DFT results

crystal & symmetry & case & functional & remark & result \\
\hline
trigonal GaBSb$_2$ & P3m1, no. 156 & - & WC & - & electronic DOS in a window of about ±0.2 eV centered on the Fermi energy 0.113 states/eV per atom \\
B2 YIr & Pm-3m & - & LDA (VWN) & doubtful: the k-mesh, or the interpolation on it, may be too coarse & electronic DOS in a window of about ±0.2 eV centered on the Fermi energy 0.254 states/eV per atom; average electron speed at the Fermi level 2.290 10⁵ m/s \\
rhombohedral CuGaS$_2$ & R$\bar{3}$m, no. 166 & under biaxial strain of -1.5% in the (0001) plane & revTPSS & - & electronic DOS in a window of about ±0.2 eV centered on the Fermi energy 0.333 states/eV per atom; average electron speed at the Fermi level 3.987 10⁵ m/s \\
tetragonal SrSnSi$_2$ & P4/mmm, no. 123 & at 0.5 GPa & revPBE & - & electronic DOS in a window of about ±0.2 eV centered on the Fermi energy 0.444 states/eV per atom \\
hexagonal Zr$_2$CSe & P6$_3$/mmc, no. 194 & in the unit cell of Zr$_2$CS & r2SCAN meta-GGA & - & electronic DOS in a window of about ±0.2 eV centered on the Fermi energy 0.178 states/eV per atom \\
tetragonal CaNiPCl & I$\bar{4}$m2, no. 119 & - & RPBE & - & electronic DOS in a window of about ±0.2 eV centered on the Fermi energy 0.677 states/eV per atom \\
trigonal HfTi$_2$MoN$_4$ & P3m1, no. 156 & at 6 GPa & SCAN & - & electronic DOS in a window of about ±0.2 eV centered on the Fermi energy 0.528 states/eV per atom \\
rhombohedral AlCu & R$\bar{3}$m, no. 166 & in the unit cell of PtCu & DFT (PBE) & - & electronic DOS in a window of about ±0.2 eV centered on the Fermi energy 0.336 states/eV per atom; average electron speed at the Fermi level 8.000 10⁵ m/s; direction-averaged ω$_p$ 8.028 eV; Drude ħω_p (ab-plane component) 7.658 eV; unscreened plasma frequency along c 8.722 eV; directionally averaged resistivity–mean free path product 8.126 10⁻¹⁶ Ω m² \\
orthorhombic Pb$_2$HgTe$_3$ & Imm2, no. 44 & - & DFT (PBE) & doubtful & electronic DOS in a window of about ±0.2 eV centered on the Fermi energy 0.066 states/eV per atom \\
tetragonal Mg$_2$PdZn & P4/mmm, no. 123 & uniaxial strain ε = +1% along [001] & revPBE & - & electronic DOS in a window of about ±0.2 eV centered on the Fermi energy 0.316 states/eV per atom; strain energy E$_s$ 0.359 meV atom⁻¹; uniaxial stress (tension positive) 0.611 GPa \\
HfTiSi4 & Amm2 & +2% uniaxial strain along [100], other dimensions held & DFT (PBEsol) & - & electronic DOS in a window of about ±0.2 eV centered on the Fermi energy 0.243 states/eV per atom; strain energy E$_s$ 5.357 meV atom⁻¹; uniaxial stress (tension positive) 5.793 GPa \\
cubic LuAuSn & F$\bar{4}$3m, no. 216 & - & DFT (PBEsol) & - & electronic DOS in a window of about ±0.2 eV centered on the Fermi energy 0.073 states/eV per atom; Hill-averaged shear modulus G$_H$ 47.05 GPa; aggregate Young's modulus Y (VRH) 121.4 GPa; elastic constant C$_{11}$ 147.7 GPa; elastic constant C$_{12}$ 70.74 GPa; elastic constant C$_{44}$ 53.79 GPa \\
hexagonal ordered NiAs$_{0.5}$Sb$_{0.5}$ & P$\bar{6}$m2, no. 187 & uniaxial strain ε = +3% along [11$\bar{2}$0] & DFT (PBE) & - & electronic DOS in a window of about ±0.2 eV centered on the Fermi energy 0.553 states/eV per atom; average electron speed at the Fermi level 5.669 10⁵ m/s; strain energy E$_s$ 5.091 meV atom⁻¹; uniaxial stress (tension positive) 3.192 GPa \\
cubic ZrMn$_2$ & Fd$\bar{3}$m, no. 227 & in the unit cell of ZrV$_2$ & AM05 & - & electronic DOS in a window of about ±0.2 eV centered on the Fermi energy 1.208 states/eV per atom; spin polarization around the Fermi energy 54.04 %; maximum local spin moment 1.387 μB \\
orthorhombic ordered TiSi$_{0.5}$Ge$_{0.5}$ & Pmmm, no. 47 & - & LAK & - & electronic DOS in a window of about ±0.2 eV centered on the Fermi energy 0.527 states/eV per atom \\
tetragonal YNi$_2$B$_2$C & I4/mmm, no. 139 & - & RPBE & doubtful & electronic DOS in a window of about ±0.2 eV centered on the Fermi energy 0.522 states/eV per atom \\
orthorhombic Ni$_2$InSb & Pmn2$_1$, no. 31 & uniaxial strain ε = -3% along [010] & DFT (PBEsol) & - & electronic DOS in a window of about ±0.2 eV centered on the Fermi energy 0.323 states/eV per atom; strain energy E$_s$ 2.203 meV atom⁻¹; uniaxial stress (tension positive) -0.956 GPa \\
tetragonal Cu$_2$PbTiO$_4$ & I$\bar{4}$m2, no. 119 & at 20 GPa & DFT (PBEsol) & doubtful & electronic DOS in a window of about ±0.2 eV centered on the Fermi energy 0.226 states/eV per atom \\
tetragonal Li$_2$NiCuO$_4$ & I$\bar{4}$m2, no. 119 & - & DFT (PBE) & - & electronic DOS in a window of about ±0.2 eV centered on the Fermi energy 0.324 states/eV per atom \\
WCo2Al & Fm-3m & - & DFT (PBEsol) & - & electronic DOS in a window of about ±0.2 eV centered on the Fermi energy 1.048 states/eV per atom; average electron speed at the Fermi level 2.142 10⁵ m/s; spin polarization around the Fermi energy -46.20 %; maximum local spin moment 0.830 μB \\
orthorhombic FeNi$_3$B$_2$ & Fmm2, no. 42 & [010] axis strained by +3%, remaining dimensions unchanged & DFT-LDA & not the ground state & electronic DOS in a window of about ±0.2 eV centered on the Fermi energy 0.837 states/eV per atom; spin polarization around the Fermi energy -27.18 %; maximum local spin moment 1.647 μB \\
rhombohedral Li$_2$Sn$_2$C$_3$ & R3m, no. 160 & - & PBE+D3 & - & electronic DOS in a window of about ±0.2 eV centered on the Fermi energy 0.326 states/eV per atom \\
MoFe & Cmme & +2% uniaxial strain along [100] & DFT-LDA & - & electronic DOS in a window of about ±0.2 eV centered on the Fermi energy 0.800 states/eV per atom; spin polarization around the Fermi energy -7.09 %; maximum local spin moment 2.146 μB \\
orthorhombic SbB$_2$N$_3$ & Fmm2, no. 42 & in the unit cell of AlB$_2$N$_3$ & DFT-LDA & - & electronic DOS in a window of about ±0.2 eV centered on the Fermi energy 0.093 states/eV per atom \\
tetragonal NbTi$_2$MoN$_4$ & P4/mmm, no. 123 & in the unit cell of HfTi$_2$MoN$_4$ & DFT (PBEsol) & - & electronic DOS in a window of about ±0.2 eV centered on the Fermi energy 0.555 states/eV per atom \\
orthorhombic Zr$_3$BiN & Cmcm, no. 63 & - & DFT (PBEsol) & - & electronic DOS in a window of about ±0.2 eV centered on the Fermi energy 0.651 states/eV per atom \\
Ru2PtNi & P3m1 & - & WC & - & electronic DOS in a window of about ±0.2 eV centered on the Fermi energy 1.272 states/eV per atom \\
orthorhombic ordered W$_{0.5}$Mo$_{0.5}$N & Imm2, no. 44 & under biaxial strain of +0.8% in the (010) plane & DFT (PBEsol) & - & electronic DOS in a window of about ±0.2 eV centered on the Fermi energy 0.419 states/eV per atom; strain energy E$_s$ 2.738 meV atom⁻¹; average in-plane stress (σ$_{xx}$ + σ$_{yy}$)/2 (tensile > 0) 5.713 GPa \\
orthorhombic NbW$_2$Mo$_2$ & Fmmm, no. 69 & uniaxial strain ε = +2% along [100] & DFT (PBEsol) & - & electronic DOS in a window of about ±0.2 eV centered on the Fermi energy 0.491 states/eV per atom \\
GeSe & P63/mmc & - & rVV10 & - & electronic DOS in a window of about ±0.2 eV centered on the Fermi energy 0.109 states/eV per atom; Hill-averaged shear modulus G$_H$ 29.88 GPa; aggregate Young's modulus Y (VRH) 75.65 GPa; relative total energy (Pnma phase taken as zero) 73.68 meV atom⁻¹; Poisson's ratio (Voigt–Reuss–Hill average) 0.266; longitudinal sound speed in the polycrystalline material 4.240 km s⁻¹ \\
rhombohedral TiPd$_4$AuZn$_2$ & R$\bar{3}$m, no. 166 & - & r²SCAN+SOC & - & electronic DOS in a window of about ±0.2 eV centered on the Fermi energy 0.563 states/eV per atom \\
rhombohedral ordered SbP$_{0.5}$As$_{1.5}$Ga & R3m, no. 160 & - & r2SCAN meta-GGA & - & electronic DOS in a window of about ±0.2 eV centered on the Fermi energy 0.267 states/eV per atom \\